ωB97M-V/SMD//B3LYP-D4 with 12 explicit outer waters gives aqueous [Cr(HO2)(OH)(H2O)4]⁺ (octahedral, quartet, ligand bound by 1 O, protonated at O; ligand, in any protonation state: peroxide) a summed IAO partial charge of the outer waters of 0.35 e.
LAK on r²SCAN geometries predicts that an In atom (neighbours O at 2.14, 2.16, 2.19, 2.20 and 2.20 Å; H at 1.92 Å; nearest metal In at 3.12 Å; 1.92 Å from the defect) at an O vacancy holding one H (charge -1; as H on metal; the missing O was bonded to 3 In and 1 Ga; nearest metals In at 2.1 Å, In at 2.3 Å, Ga at 2.4 Å, In at 2.6 Å and Ga at 3.7 Å) in InGaZnO$_4$ in the amorphous phase (remark: such values missed their lab check, which had only other elements; a learned potential made the glass; metals trap two of the electrons, and in HSE06 such forms are almost never as stable as charge +1) has an indium-115 quadrupolar coupling C_Q of 92 MHz and an EFG asymmetry parameter η of 0.69.
transition-state theory on ωB97M-V//r²SCAN+rVV10 predicts that the reaction [C4H9O3P]H* + RuCp2 → [C4H9O3P]Ru(C5H5)* + CpH (RuCp2 = bis(cyclopentadienyl)ruthenium) at a full inhibitor layer of butylphosphonic acid (bound by BuPO3H2 + OH* → PC4H10O3* + H2O; 0.7 per nm²) on model SiOCH: methylated a-SiO$_2$, 2.8 Si-CH$_3$ nm⁻², 1.4 OH nm⁻² (1.45 nm² supercell, gas pressure 10 Pa) (remark: not checked against measurements; one patch of a glass that a learned potential made; the slab may have a lower form; with estimated vibrations) has an Arrhenius activation energy for reaction from the adsorbed state (250 °C) of 2.55 eV, a log k (base 10, k in s⁻¹) for the surface reaction from the adsorbed state at 250 °C of -12.5, a log10 of the backward rate constant (s⁻¹) at 250 °C of 4.3, an E$_a$ for desorption of the gaseous product (Arrhenius, 250 °C) of 0.90 eV, a lg(k$_{des}$/s⁻¹) for gaseous product desorption, T = 250 °C of 9.9 and a log10 of the fraction of impinging molecules that react at 250 °C of -22.0.
transition-state theory on r²SCAN+rVV10 gives a single Co adatom on Mo(110) under 1.5% of biaxial compression (remark: not checked against measurements; functionals disagree on its spin) a site-to-site jump frequency per path along the easiest direction at 25 °C of 1.4e+06 s⁻¹, a site-to-site jump frequency per path along the easiest direction at 100 °C of 2.5e+07 s⁻¹, a site-to-site jump frequency per path along the easiest direction at 250 °C of 6.9e+08 s⁻¹ and a site-to-site jump frequency per path along the easiest direction at 400 °C of 4.3e+09 s⁻¹.
ωB97X-D3(BJ) predicts that gaseous BCl3(AsH3) (name: (arsine)trichloroboron) has a q$_{Hirshfeld}$(B) of 0.03 e, a q$_{Hirshfeld}$ per Cl atom of -0.14 e and a Hirshfeld charge on the arsine ligand of 0.41 e.
r²SCAN-D4//ωB97X-D3(BJ) gives the reactant complex of the gas-phase protolysis WH2Cp2 + CH3OH → WH(CH3O)Cp2 + H2 (S = 0) (remark: not checked against measurements) an enthalpy change from the free reactants at 298 K of -29.6 kJ mol⁻¹.
r²SCAN+rVV10 on r²SCAN geometries predicts that Ru_i in a-SiOCN:H (11% H) (mean of per-cell minimum-energy sites) (remark: not checked against measurements; the glass is a bond-switching model; inside a band) has a (3+/2+) charge transition level above the VBM of -0.78 eV.
ωB97X-D3(BJ) predicts that gaseous SiFBr3⁻ (doublet, anion of: tribromofluorosilane) has a maximum Br-Si-F angle of 102 °.
detailed balance with unit sticking on optB88-vdW//rev-vdW-DF2 predicts that SiBrI$_3$ surface species on a NbSi$_2$(10$\bar{1}$2) slab with silicon termination (remark: the same calculation in rev-vdW-DF2 missed its lab check on binding energies) has a log10 of the rate constant for desorption in s⁻¹ at 200 °C of 7.9, a log10 of the rate constant for desorption in s⁻¹ at 300 °C of 9.4 and a log10 of the rate constant for desorption in s⁻¹ at 400 °C of 10.5.
transition-state theory on r²SCAN+rVV10 gives (cyclopentadienyl)tris(dimethylamido)hafnium adsorbed on a full inhibitor layer of thiophene (bound by thiophene → C4H4S*; 2.5 per nm²) on clean Ru(0001) (1.57 nm² of surface per supercell) (remark: not checked against measurements; with estimated vibrations) a k$_B$ T² d ln k$_{des}$/dT for molecular desorption at 250 °C of 0.89 eV, a lg(A/s⁻¹) for desorption of the undissociated molecule, T = 250 °C of 19.1, a common logarithm of k$_{des}$ in s⁻¹ for the molecularly adsorbed species leaving intact at 150 °C of 8.5, a common logarithm of k$_{des}$ in s⁻¹ for the molecularly adsorbed species leaving intact at 250 °C of 10.6 and a common logarithm of k$_{des}$ in s⁻¹ for the molecularly adsorbed species leaving intact at 350 °C of 11.9.
B2GP-PLYP-D3(BJ)//ωB97X-D3(BJ) predicts that the fragmentation of TaBr into tantalum and bromine atoms in the vapor phase (remark: not checked against measurements; includes a large, rough spin-orbit shift; a ground state's spin is unsure; spin-contaminated; an atom's spin-orbit lowering may be too small) has a bond dissociation energy (BDE) at 0 K of 3.59 eV.
r²SCAN+rVV10 predicts that the reaction [C4H9S]* + MoO2Cl2 → Cl* + [C4H9S]MoO2Cl at a full inhibitor layer of butanethiol (bound by BuSH → C4H9S* + ½ H2; 6.1 per nm²) on clean Co(0001) (1.47 nm² of surface per supercell) (remark: not checked against measurements; the separated products may be too high) has an energy of the separated products relative to the separated reactants of 1.29 eV.
ωB97M-V/SMD//B3LYP-D4 gives the intermediate in the aqueous oxidation of the Si-H bond of Si(SiH3)(NH2)(OH)-H (a cluster model of silicon with nitrogen) by peracetic acid (3 further explicit waters, etchant at 1 mol/L, multistep oxidation; at this point: adduct) a Wiberg bond index (WBI) for the Si-H bond to the departing group of 0.84, an IAO-derived charge of the silicon center of 1.14 e and an IAO-derived partial atomic charge on the H being displaced of -0.20 e.
PBE0-D3(BJ)//ωB97X-D3(BJ) predicts that an intermediate in the gas-phase exchange of ligands between TiI4 and Al(CH3)2Cl to give TiClI3 and Al(CH3)2I (2S+1 = 1, both reactant-side and product-side bonds present) (remark: not checked against measurements) has an enthalpy change from the free reactants at 298 K of -49.1 kJ mol⁻¹.
ωB97X-D3(BJ) predicts that gaseous Ta(O)Me⁺ (doublet, cation of: methyloxotantalum) has a q$_{Hirshfeld}$(Ta) of 1.18 e, a q$_{Hirshfeld}$(O) of -0.25 e, a charge on the methyl ligand from Hirshfeld population analysis of 0.07 e, an unpaired spin population on tantalum from Hirshfeld analysis of 1.00, an unpaired spin population on oxygen from Hirshfeld analysis of -0.02 and a Hirshfeld spin population ρ$_s$(CH₃) of 0.02.
HISS gives a regular Si-Si bond with added 2 F near the interface of SiO2 on Si(001) (model 3) (1.6 Å into the Si from interface 1) (remark: one site in one model; not checked against measurements) an energy required to remove 2 F as free atoms, with the charge staying at 0 of 9.43 eV, a binding energy (positive if bound) relative to 2 free F atoms (Fermi level at the VBM of Si) of 9.43 eV, a binding energy (positive if bound) relative to 2 free F atoms (Fermi level at mid-gap of Si) of 9.43 eV and a binding energy (positive if bound) relative to 2 free F atoms (Fermi level at the CBM of Si) of 9.43 eV.